Calculated properties

* H/Ge(110) at a coverage of one H on every top-layer Ge atom, etch step (*Ge)(*GeH)2GeBr + HF(g) → (*Ge)(*GeH)GeBrF + *GeH2 (HF breaking the Ge-Ge chain bond), 1.36 nm² surface cell: r2SCAN+rVV10 Ge-F distance at the transition state (a bond that the reaction forms) 2.03 Å, Ge-H distance at the transition state (a bond that the reaction forms) 1.68 Å, scissile F–H bond length in the transition structure 1.36 Å, TS bond distance of the Ge–Ge bond cleaved in the reaction 2.98 Å, lower bound on the magnitude of the TS imaginary frequency 696 cm⁻¹